Calculated properties

## BiCd$_2$O$_2$(AsO$_4$) in Cmc2$_1$, gap: own, wavelength: 589, thickness: 500
r2SCAN with independent particles and r2SCAN's gap, at 589 nm results
n at 589 nm (for ħω < direct E$_g$): 2.17
Δn at 589 nm (for hν < direct E$_g$): 0.102

## Na2WO4 in Fd-3m, gap: HSE06, wavelength: 589, thickness: 500
r2SCAN with independent particles and HSE06's gap, at 589 nm results
n at 589 nm (for ħω < direct E$_g$): 1.822
Δn at 589 nm (for hν < direct E$_g$): 0.000

## Mg$_3$HgSe$_4$ (magnesium mercury selenide) in P$\bar{4}$3m, gap: HSE06, wavelength: 589, thickness: 500
r2SCAN+rVV10 with independent particles and HSE06's gap, at 589 nm results
n at 589 nm (for ħω < direct E$_g$): 2.51
Δn at 589 nm (for hν < direct E$_g$): 0.000

## Ba2HoTaO6 in I4/m, gap: HSE06, wavelength: 589, thickness: 500
r2SCAN with independent particles and HSE06's gap, at 589 nm results
remark: 4f levels left out
n at 589 nm (for ħω < direct E$_g$): 2.05
Δn at 589 nm (for hν < direct E$_g$): 0.005

## olivine-type sodium lutetium germanate, gap: HSE06, wavelength: 589, thickness: 500
r2SCAN with independent particles and HSE06's gap, at 589 nm results
n at 589 nm (for ħω < direct E$_g$): 1.753
Δn at 589 nm (for hν < direct E$_g$): 0.026

## murdochite-type Ni$_6$MnO$_8$ in Fm$\bar{3}$m, gap: own, wavelength: 589, thickness: 200
r2SCAN+U with independent particles and r2SCAN+U's gap, at 589 nm results
n at 589 nm (for ħω < direct E$_g$): 2.51
Δn at 589 nm (for hν < direct E$_g$): 0.017

## tetragonal CaTiO$_3$ in I4/mcm, gap: HSE06, wavelength: 589, thickness: 500
r2SCAN with independent particles and HSE06's gap, at 589 nm results
n at 589 nm (for ħω < direct E$_g$): 2.32
Δn at 589 nm (for hν < direct E$_g$): 0.002

## orthorhombic SrZrO$_3$ in Pnma, gap: HSE06, wavelength: 589, thickness: 500
r2SCAN with independent particles and HSE06's gap, at 589 nm results
n at 589 nm (for ħω < direct E$_g$): 2.018
Δn at 589 nm (for hν < direct E$_g$): 0.010

## ZnAl$_2$O$_4$ spinel, gap: HSE06, wavelength: 589, thickness: 500
r2SCAN with independent particles and HSE06's gap, at 589 nm results
n at 589 nm (for ħω < direct E$_g$): 1.748
Δn at 589 nm (for hν < direct E$_g$): 0.000

## sphalerite ZnTe, gap: G0W0, wavelength: 589, thickness: 100
r2SCAN with independent particles and G0W0's gap, at 589 nm results
n at 589 nm (for ħω < direct E$_g$): 2.87
Δn at 589 nm (for hν < direct E$_g$): 0.000

## KAlTe$_2$ (potassium aluminum telluride) in I4/mcm, gap: HSE06, wavelength: 589, thickness: 500
r2SCAN with independent particles and HSE06's gap, at 589 nm results
n at 589 nm (for ħω < direct E$_g$): 2.50
Δn at 589 nm (for hν < direct E$_g$): 0.236

## CsSb2F7 in C2/c, gap: HSE06, wavelength: 589, thickness: 500
r2SCAN with independent particles and HSE06's gap, at 589 nm results
n at 589 nm (for ħω < direct E$_g$): 1.641
Δn at 589 nm (for hν < direct E$_g$): 0.072

## Ba$_3$Hf$_2$O$_7$ (barium hafnium oxide) in I4/mmm, gap: HSE06, wavelength: 589, thickness: 500
r2SCAN with independent particles and HSE06's gap, at 589 nm results
n at 589 nm (for ħω < direct E$_g$): 2.015
Δn at 589 nm (for hν < direct E$_g$): 0.025

## Bi$_2$MgSnO$_6$ (bismuth magnesium tin oxide) in R3, gap: HSE06, wavelength: 589, thickness: 500
r2SCAN with independent particles and HSE06's gap, at 589 nm results
n at 589 nm (for ħω < direct E$_g$): 2.277
Δn at 589 nm (for hν < direct E$_g$): 0.048

## Cd$_2$Ge$_7$O$_{16}$ in P$\bar{4}$b2, gap: HSE06, wavelength: 589, thickness: 500
r2SCAN with independent particles and HSE06's gap, at 589 nm results
n at 589 nm (for ħω < direct E$_g$): 1.839
Δn at 589 nm (for hν < direct E$_g$): 0.004

## ZnInGaSe$_4$ (zinc indium gallium selenide) in I$\bar{4}$, gap: own, wavelength: 589, thickness: 500
r2SCAN with independent particles and r2SCANh's gap, at 589 nm results
n at 589 nm (for ħω < direct E$_g$): 2.75
Δn at 589 nm (for hν < direct E$_g$): 0.005